DFT results

- P-3m1 Mg3Nb6O11(11-20) on R3m GeTe(11-20): r²SCAN+rVV10 with HSE06 band edges (remark: this method missed its lab check) valence offset (film less substrate) -0.16 eV
- ReO3-type scandium fluoride (110)/silica (100) (P4₁2₁2): r²SCAN+rVV10 with HSE06 band edges valence offset (film less substrate) -1.69 eV, conduction offset (film less substrate) -0.46 eV
- cuprite cuprous oxide (111)/rhombohedral Sb₂TeSe₂ (0001): r²SCAN+rVV10 with HSE06 band edges (remark: this method missed its lab check) valence offset (film less substrate) 0.01 eV
- rhombohedral germanium telluride (112̄0)/cubic NbRuSb (110): r²SCAN+rVV10 with HSE06 band edges (remark: this method missed its lab check) valence offset (film less substrate) 0.46 eV, conduction offset (film less substrate) 0.07 eV
- tetragonal zinc tin phosphide (100)/tetragonal magnesium silicon arsenide (001), fit 3: r²SCAN+rVV10 with dielectric-dependent hybrid r²SCAN band edges (remark: not checked against measurements) valence offset (film less substrate) 0.20 eV
- monoclinic zirconium trisulfide (001)/cubic carbon (110): r²SCAN+rVV10 with HSE06 band edges valence offset (film less substrate) 0.16 eV, conduction offset (film less substrate) -3.19 eV
- P-4m2 InGaP2(001) [zincblende (100)] on F-43m CuBr(100), fit 2: r²SCAN+rVV10 with dielectric-dependent hybrid r²SCAN band edges (remark: not checked against measurements) valence offset (film less substrate) -0.07 eV
- cubic indium phosphide (100)/tetragonal zinc tin arsenide (100), fit 2: r²SCAN+rVV10 with HSE06 band edges (remark: not checked against measurements) valence offset (film less substrate) -0.53 eV, conduction offset (film less substrate) 0.20 eV
- tetragonal InGaP₂ (001) [zincblende (100)]/cubic gallium phosphide (100), fit 2: r²SCAN+rVV10 (remark: not checked against measurements) valence offset (film less substrate) 0.15 eV
- monoclinic bismuth diselenide (100)/rhombohedral Ba₃Nb₂O₈ (011̄2): r²SCAN+rVV10 with HSE06 band edges valence offset (film less substrate) 2.18 eV, conduction offset (film less substrate) -3.31 eV
- tetragonal AlInAs₂ (001) [zincblende (100)]/tetragonal zinc tin arsenide (100), fit 3: DFT-HSE06 (remark: not checked against measurements) valence offset (film less substrate) -0.29 eV, conduction offset (film less substrate) 0.47 eV
- chalcopyrite copper indium telluride (110)/cubic lead telluride (110): r²SCAN+rVV10 with HSE06 band edges (remark: this method missed its lab check) valence offset (film less substrate) 0.14 eV, conduction offset (film less substrate) 0.77 eV